DFT-HSE06 predicts that Sn4H8N2S2 [C2/c] has a computed minimum direct band gap of 2.832 eV.